{"compound": "Sr2SiGeH12", "space_group": "R-3m", "method": "hybrid DFT (HSE06)", "remark": "doubtful: the cell and its end members may not have kept one structure", "enthalpy of mixing ΔH_mix from the R-3m end members SrGeH6 and SrSiH6 [meV atom⁻¹]": 0.913}